Within r²SCAN+rVV10, a shorted capacitor of polar (Pca21) Hf0.5Zr0.5O2 (001) between O-ended IrO2(100) electrodes (8 cation planes thick, ordered alloy, rutile IrO2 strained to fit the film, abrupt single-domain model, polarization counted from cubic fluorite, with 1 O added for each outermost cation at its top interface, polarized toward the top interface, at the interface that the polarization points away from) (remark: not checked against measurements) is found to have an areal density of contacts between zirconium in the film and oxygen in the electrode of 5.0 per nm², a minimum distance between Zr in the film and O in the electrode of 2.24 Å, an average Zr(film)–O(electrode) bond length of 2.43 Å, an areal density of contacts between zirconium in the film and iridium in the electrode of 6.3 per nm², a minimum distance between Zr in the film and Ir in the electrode of 2.98 Å and an average Zr(film)–Ir(electrode) bond length of 3.36 Å.